Al2GaZn9 (P-1)
functional: PET-OMat-S (machine-learned potential)
shear modulus (Hill average): 17.42 GPa
Young's modulus (Hill average): 47.75 GPa
highest zone-centre vibration of the computed cell: 275.0 cm⁻¹
energy of mixing from Zn3Al and Zn3Ga in the C2/m structure: 0.446 meV/atom
Poisson's ratio (Hill average): 0.370
longitudinal speed of sound in a polycrystal: 3.688 km/s